Computed values

rev-vdW-DF2 gives Rh(C2H4)(PF3)2 on Rh(111) a d_min(Rh_ads-Rh_surf) of 2.44 Å, a minimum adsorbate–surface P–Rh distance of 2.25 Å, a Rh–C bond length in the adsorbate of 2.15 Å, a d_C–C of the adsorbed species of 1.40 Å, a length of the longest Rh-P bond within the adsorbed species of 2.43 Å and a length of the longest F-P bond within the adsorbed species of 1.64 Å.